Calculated properties

We ran r2SCAN molecular dynamics on the recoil ejection of H from the surface of rearranged form of amorphous HfO2 with F, then modified (added HF: 0.8 per nm²) (outward normal impulse on the hydrogen atom, bound to 1 surface oxygen atom and recessed 2.64 Å from the highest atom, recoil energy 7.959 eV, one trajectory in a 1.19 nm² cell at 0 K) (remark: a learned potential made the glass) and found that its E⊥(H) at t = 16.8 fs is 0.52 eV, its E⊥(H) at t = 23.24 fs is 0.27 eV and its E⊥(H) at t = 29.98 fs is 0.25 eV.